DFT results

| compound | space group | case | method | remark | result |
|---|---|---|---|---|---|
| hexagonal lanthana | P$\bar{3}$m1 | point defect Si$_{O}$ (6-fold site), 1 in 18 | DD-RSH-CAM | - | net spin magnetic moment per cell 2 μ_B; maximum local spin moment 0.512 μ_B |
| NbO$_5$V | Pnma | point defect Mn$_{V}$, 1 in 4 | LDA | doubtful: it includes the strain energy of another functional's geometry | energy of substitution 4.03 eV |
| AsNi$_5$Te$_2$ | I4/mmm | freestanding sheet, 1 layer | rMS-RPBEl | doubtful: it includes the strain energy of another functional's geometry | E$_{form}$ -0.24 eV per atom |
| pyrite iridium dioxide | - | point defect Ge$_{O}$, 1 in 32 | PBEsol | - | mean density of states in a window of roughly ±0.4 eV centred on E$_F$ 0.595 states/eV per atom |